crystal	space group	system	functional	remark	defect formation energy [eV]
Pd₇Pt₂	No. 189	neutral Pt(Pd) (11-fold site), 27-atom cell, Pd-rich	DFT (PBEsol)	-	-0.32
La2Pd3InSi4	P-4m2	neutral Pd-on-La antisite, 30-atom cell, from the pure elements	HSE06 hybrid DFT	doubtful: it includes the strain energy of another functional's geometry	3.93
ordered In₀.₈₇₅Ga₀.₁₂₅Te₀.₃₇₅Se₀.₆₂₅	No. 156	neutral Va(Se) (site 2 of 5), 48-atom cell, from the pure elements	HSE06+D3(BJ)	doubtful: it includes the strain energy of another functional's geometry	3.11
GaBiSe₃	No. 2	neutral Va(Ga), 30-atom cell, from the pure elements	DFT (PBEsol)	-	2.92
Zr₄C₃P	No. 194	neutral Hᵢ, 48-atom cell, from the pure elements	vdW-DF3-opt2	doubtful: it includes the strain energy of another functional's geometry	0.67
RhMg₄Ca	No. 51	neutral Va(Mg) (5-fold site), 24-atom cell, from the pure elements	DFT (PBEsol)	-	1.50
AlY₃O	No. 221	neutral Al(Y), 40-atom cell, from the pure elements	HSE06 hybrid DFT	doubtful: it includes the strain energy of another functional's geometry	1.65
ordered PtS₀.₈SeTe₀.₂	No. 156	neutral S(Se) (site 4 of 5), 45-atom cell, from the pure elements	PET-OMAD-S (machine-learned potential)	doubtful: it includes the strain energy of another functional's geometry	0.00
PbSnSSe	P21/m	neutral Sn vacancy, 32-atom cell, from the pure elements	PET-OMat-S (machine-learned potential)	-	1.03
InZr₄GeN₂	No. 187	neutral Va(N), 32-atom cell, from the pure elements	HSE06 hybrid DFT	doubtful: it includes the strain energy of another functional's geometry	4.16
Sn₄TiSe₁₀	No. 164	neutral Hᵢ, 45-atom cell, from the pure elements	rVV10	-	0.46
La₂PoH₄	No. 166	neutral Va(La), 49-atom cell, from the pure elements	r2SCAN meta-GGA	-	7.46